First-principles data

the Cl-transfer step from adsorbed Al(CH₃)₃Cl to the Rh(100) surface, Al(CH₃)₃Cl* → Al(CH₃)₃* + Cl* was studied in harmonic transition-state theory on RPBE//rev-vdW-DF2 (remark: further bonds break past the saddle), where its log10 of the forward rate constant in s⁻¹ at 200 °C equals 8.8, its log10 of the forward rate constant in s⁻¹ at 300 °C equals 9.5, its log10 of the forward rate constant in s⁻¹ at 400 °C equals 10.0 and its base-10 logarithm of the per-site reverse rate constant in s⁻¹ at 300 °C and unit coverages equals 5.7.